First-principles data

HfBi$_2$S$_5$ (space group Cmcm) / r2SCAN+rVV10 / volumetric mass density: 5.61 g/cm^3
Au$_3$PtLa$_2$ (space group Pmm2) / DFT (r2SCAN) (remark: elastically unstable) / volumetric mass density: 12.2 g/cm^3
Ti$_5$P$_3$ (space group Pnma) / DFT (r2SCAN) / volumetric mass density: 4.70 g/cm^3 [experimental value: Ti5P3 (P63/mcm): density 4.69 g/cm³ (crystal or theoretical maximum density)]
Ga$_5$In (space group Cmmm) / DFT (r2SCAN) / volumetric mass density: 6.62 g/cm^3